DFT results

## PbNiF6 (space group R-3)
r2SCAN+U results
density: 5.87 g/cm³
energy above competing phases: -26 meV/atom

## Ge1 Mo2 Ni3 (space group P6₃/mmc, #194)
r2SCAN results
density: 9.81 g/cm³
energy above competing phases: -16 meV/atom
cohesive energy: 5.03 eV/atom
states at Fermi level: 0.69 per eV per atom

## Ce1 Na6 O5 (space group Cmcm, #63)
r2SCAN results
density: 3.48 g/cm³
energy above competing phases: 12 meV/atom
cohesive energy: 4.06 eV/atom

## Sn5 Te6 (space group R3̄m, #166)
rev-vdW-DF2 results
density: 6.37 g/cm³
energy above competing phases: 15 meV/atom
states at Fermi level: 0.59 per eV per atom